Calculated properties

## HfMnCoNi (No. 216)
DFT-PBE results
DOS near EF (about ±0.4 eV): 0.856 states/eV per atom
near-EF spin polarization: -15.12 %
maximum local spin moment: 3.096 Bohr magnetons

## zinc-blende aluminum antimonide
DFT-PBEsol results
calculated VBM–CBM gap: 1.1 eV
experiment: band gap 1.6 eV (zincblende, 0 K)

## CdZnS₂ (No. 156), (112̄0) face, 8.0 Å thin film
DFT (LDA) results
E_vac − E_CBM: 4.4 eV

## In4Ga2P3As3 (P1), neutral As-on-Ga antisite (next to 1 As and 3 P), 24-atom cell
DFT-PBE results
average displacement of first-nearest-neighbor atoms away from the defect site: 0.092 Å
maximum change in position of a host atom: 0.159 Å

## ScGaO₃ (No. 12), (1 0 0) face, 12.5 Å thin film
DFT-PBEsol results
average nearest-neighbour interatomic distance: 1.884 Å
extent of the slab's atomic coordinates along the surface normal: 10.38 Å
minimum interatomic distance: 1.823 Å

## KRb₂Au₃Sb₂ (No. 166), Ba_K, on 1 of 4 sublattice sites
r2SCAN+rVV10 results
remark: doubtful: it includes the strain energy of another functional's geometry
substitution energy E_sub: -0.3 eV

## In2AsSb (P3m1), neutral Sb-on-As antisite, 36-atom cell, from the pure elements
SevenNet-l3i5 (machine-learned potential) results
E_f: 0.2 eV

## aluminum nitride, (0001) thin film, thickness of about 15 Å, with substitution of the outermost Al by In
HSE06@PBE results
ionisation energy: 3.3 eV